Simulation summary

the decomposition of surface-bound H₂ to 2 surface-bound hydrogen atoms on Rh(211) already carrying 7.5 O per nm² (supercell area of 1.07 nm²) was studied in r2SCAN+rVV10//rev-vdW-DF2 (remark: not checked against measurements; the slab's lower magnetic state isn't used), where its reaction energy (each species adsorbed separately) equals -0.38 eV.
the CH₃OH* → CH₂OH* + H* step on iridium(111) carrying 2.5 preadsorbed N,N'-dimethylacetamidinate (Me-amd) ligands per nm² (1.61 nm² cell, Me-amd: N,N'-dimethylacetamidinate) was studied in rev-vdW-DF2 (remark: not checked against measurements), where its reaction energy (each species adsorbed separately) equals -0.05 eV.
the reaction Al(C2H5)2(Cp)* → Al(C2H5)2* + (Cp)* on Al-terminated Ni2Al3(10-11) was studied in r2SCAN+rVV10//rev-vdW-DF2 (remark: this method puts whole depositions too far uphill; an adsorbate's ring lies on the surface, and has nearly left its metal), where its reaction energy (each species adsorbed separately) equals -0.53 eV.
the reaction AlH(N(CH3)2)2* → Al(N(CH3)2)2* + H* on Al/Ru-terminated RuAl(110) was studied in r2SCAN+rVV10//rev-vdW-DF2 (remark: this method puts whole depositions too far uphill; the slab's lower magnetic state isn't used), where its reaction energy (each species adsorbed separately) equals 0.22 eV.